crystal; symmetry; theory; remark; electron effective mass [electron masses]
Zn3S2Te; I-4m2; PBEsol; -; 0.13
CdPbSSe; P-6m2; r²SCAN+rVV10; doubtful; 0.14
InB4PAs4; I-4; EV93; -; 0.37
SrO3; Aea2; TASK; -; 1.64
Bi12SnO20; I23; HSE06; -; 0.62
Li2ZnIn2Se4S; Cm; r2SCAN; -; 0.21
Al4InNPAs3; Cm; TASK; -; 0.24
VInPF6; P3; LDA; doubtful; 1.82
K2BeGeCl6; R3; PBEsol; -; 0.95
SrZnO2; P3_121; r²SCAN+D3(BJ); -; 0.38
CsO4Br; F-43m; PBEsol; -; 0.70
InScMo2O8; P-3m1; PBEsol; doubtful; 1.33
In5AlP6; R3; r2SCAN; -; 0.11
SrPtH2; R-3m; PBEsol; -; 0.32
Hf2SnVO8; Cmm2; HSE06; -; 3.60
AgCN; P6mm; optB86b-vdW; doubtful: it relaxed to a cell whose proportions differ from the given one's by over 8%; 0.36
LuInC3N6; R3; SCAN+rVV10; doubtful: the cell isn't fully relaxed; 0.59
Rb4K4Se3S; Pm; r2SCAN; -; 0.30
Mg2HgZnTe4; Pmm2; N12; -; 0.10
Zn2AsBr; P-4m2; TASK; -; 0.19
LaLu3N2Se2F2; Cm; r2SCAN; doubtful; 0.89
Rh4As4SO3; Cm; r2SCAN; -; 0.70
ordered AlAs0.5P0.25Sb0.25; I-4; HISS+SOC; -; 0.28
ordered In0.75Ga0.25Te0.25Se0.25S0.5; Cm; r²SCAN+D3(BJ); -; 0.17
PGaO2S; P4mm; r²SCAN+rVV10; -; 0.22
Rb2NaAlH6; Fm-3m; LAK; -; 0.40
ordered Hg0.5Zn0.5Se0.75Te0.25; R3m; HSE06; -; 0.06
Ac2NTeI; C2/m; r²SCAN+D3(BJ); -; 0.38
ordered PbZr0.5Hf0.5O3; R3m; HSE06; -; 0.36
Ag4TiGeS6; P1; PBEsol; doubtful; 1.31
Li2Ba2BiAs; P-6m2; r2SCAN; doubtful; 0.39
Au2Ga2Se3S; Cm; PBEsol; -; 0.55